First-principles data

At the r²SCAN+rVV10 with HSE06 band edges level, the point defect Pd_Mo in 2H-MoTe2 (space group P63/mmc) shows a ZPL position for electron capture by a center of charge +1 of 0.68 eV, a dFC (electron capture, initial charge state +1) of 0.15 eV, a mean phonon energy Eph for capture of an electron by the +1 charge state of 14 meV, a lower bound on the Huang–Rhys factor S for electron capture in charge state +1 of 10.1, a classical barrier height Eb for radiationless electron capture at defect charge +1 of 0.48 eV and a PL FWHM (300 K, electron capture, initial charge +1) of 0.21 eV.

According to hybrid DFT (HSE06), the point defect Si_i in zinc-blende BN (remark: a lower state may be missing; the guest may have taken a host atom's site; this method missed its lab check on levels) has a zero-phonon line for hole capture in charge state 0 of 3.14 eV, a Franck–Condon shift for hole capture at charge 0 of 0.93 eV, an avg. phonon energy (h⁺ capture at q = 0) of 124 meV, a lower-bound Huang-Rhys factor for capture of a hole by the defect with charge 0 of 7.6, a classical nonradiative hole-trapping barrier (defect charge 0 before capture) of 1.31 eV and a peak photon energy emitted if hole capture by the 0 charge state is radiative of 2.21 eV.

At the r²SCAN with HSE06 band edges level, Cd on Hf's site in HfZrO4 (space group P21) (an ordered alloy) (remark: a charge may not be stable) shows a ZPL position for electron capture by a center of charge -1 of 4.58 eV, a dFC (electron capture, initial charge state -1) of 0.52 eV, a mean phonon energy Eph for capture of an electron by the -1 charge state of 59 meV, a lower bound on the Huang–Rhys factor S for electron capture in charge state -1 of 8.9, a classical barrier height Eb for radiationless electron capture at defect charge -1 of 7.85 eV and a PL FWHM (300 K, electron capture, initial charge -1) of 0.46 eV.

According to r²SCAN with HSE06 band edges, the point defect Sc_Be in wurtzite BeO (space group P63mc) (remark: this method missed its lab check on levels) has a zero-phonon line for hole capture in charge state 0 of 6.99 eV, a Franck–Condon shift for hole capture at charge 0 of 1.15 eV, an avg. phonon energy (h⁺ capture at q = 0) of 103 meV, a lower-bound Huang-Rhys factor for capture of a hole by the defect with charge 0 of 11.1, a classical nonradiative hole-trapping barrier (defect charge 0 before capture) of 7.45 eV and a full width at half maximum of the emission band at 300 K for hole capture at charge 0 of 0.82 eV.